DFT results

Within r2SCAN+rVV10, Pt2Ga2Te5 (space group P3m1) is found to have a formation energy of -0.37 eV/atom.
beta-strontium bromide (element: Br, temperature: 600, vacancies: 2) was studied in PET-MAD, by classical dynamics (remark: from a line fitted to a curved Arrhenius plot), where its activation energy for Br diffusion with 2% Br vacancies from MD with a universal potential equals 0.47 eV.